Calculated properties

We ran r2SCAN on Nb at the Σ5 (001) twist grain boundary in fcc Rh (substitutional at the most open Rh site, one solute per 0.72 nm²) (remark: this method missed its lab check) and found that its segregation energy relative to a substitutional site in bulk Rh (negative = favorable segregation) is -0.01 eV.
We ran r2SCAN on Zn segregant at the O-terminated Rh(111)/SiO$_{2}$(0001) coincidence interface (SiO$_{2}$ as α-quartz) (substituting for Rh 1.4 Å from the interface plane, towards the SiO2, one solute atom per 0.81 nm², matched at 13:4 surface cells, rotated by 13.9°, SiO2 strained by -1.5% and -1.5%) (remark: not checked against measurements; an idealized interface, with no sites tried inside the SiO2) and found that its segregation energy relative to a substitutional site in bulk Rh (negative = favorable segregation) is -0.84 eV.